Simulation summary

| crystal | case | functional | remark | d(N–N) [angstrom] | maximum harmonic wavenumber ν̃_max of the defect atoms, host held fixed [1/cm] | Bader charge averaged over those N atoms [e] |
|---|---|---|---|---|---|---|
| N2 interstitial in amorphous InGaZnO4 with a low mass density of 5.53 g cm⁻³ | charge state 0, molecular N2, neither N atom bonded to a metal | r²SCAN | a learned potential made the glass | 1.092 | 2423 | -0.01 |
| molecular N2 trapped interstitially in an amorphous In/Ga/Zn oxide, In:Ga:Zn = 3:1:1 | charge state 0, molecular N2, neither N atom bonded to a metal | r²SCAN | a learned potential made the glass | 1.095 | 2381 | -0.04 |
| molecule of N2 occupying an interstice of the amorphous In2O3 network | charge state 0, molecular N2, neither N atom bonded to a metal | r²SCAN | a learned potential made the glass | 1.098 | 2343 | -0.06 |
| molecular N2 interstitial defect in amorphous InGaO (In/Ga = 3/1) | charge state 0, molecular N2, neither N atom bonded to a metal | r²SCAN | a learned potential made the glass | 1.097 | 2344 | -0.06 |
| an interstitial N2 molecule in amorphous In-Ga oxide (In:Ga = 1:2) | charge 0, as an N2 molecule, with N bonded to no metal, and N bonded to no metal | r²SCAN | a learned potential made the glass | 1.096 | 2359 | -0.06 |
| molecular N2 interstitial defect in amorphous InZnO (In/Zn = 1/5) | charge 0, as an N2 molecule, with N bonded to Zn at 2.46 Å, and N bonded to Zn at 2.18 Å | r²SCAN | a learned potential made the glass | 1.098 | 2333 | -0.07 |
| molecular N2 interstitial defect in amorphous InGaO (In/Ga = 1/1) | charge 0, as an N2 molecule, with N bonded to In at 2.60 Å, and N bonded to Ga at 2.28 Å | r²SCAN | a learned potential made the glass | 1.092 | 2412 | -0.04 |
| molecular N2 trapped interstitially in an amorphous In/Ga/Zn oxide, In:Ga:Zn = 1:3:2 | charge state 0, molecular N2, neither N atom bonded to a metal | r²SCAN | a learned potential made the glass | 1.095 | 2374 | -0.05 |
| molecular N2 trapped interstitially in an amorphous In/Ga/Zn oxide, In:Ga:Zn = 1:1:2 | charge 0, as an N2 molecule, with N bonded to no metal, and N bonded to Zn at 2.31 Å | r²SCAN | a learned potential made the glass | 1.094 | 2388 | -0.03 |
| molecular N2 trapped interstitially in an amorphous In/Ga/Zn oxide, In:Ga:Zn = 2:3:1 | charge state 0, molecular N2, neither N atom bonded to a metal | r²SCAN | a learned potential made the glass | 1.093 | 2397 | -0.04 |
| molecular N2 trapped interstitially in an amorphous In/Ga/Zn oxide, In:Ga:Zn = 3:1:2 | charge 0, as an N2 molecule, with N bonded to Zn at 2.18 Å, and N bonded to Zn at 2.28 Å | r²SCAN | a learned potential made the glass | 1.102 | 2288 | -0.08 |
| molecular N2 trapped interstitially in an amorphous In/Ga/Zn oxide, In:Ga:Zn = 10:1:1 | charge 0, as an N2 molecule, with N bonded to Zn at 2.47 Å, and N bonded to In at 2.63 Å | r²SCAN | a learned potential made the glass | 1.093 | 2393 | -0.04 |
| molecular N2 interstitial defect in amorphous GaZnO (Ga/Zn = 5/1) | charge state 0, molecular N2, neither N atom bonded to a metal | r²SCAN | a learned potential made the glass | 1.094 | 2387 | -0.04 |
| molecular N2 trapped interstitially in an amorphous In/Ga/Zn oxide, In:Ga:Zn = 1:1:4 | charge state 0, molecular N2, neither N atom bonded to a metal | r²SCAN | a learned potential made the glass | 1.096 | 2368 | -0.04 |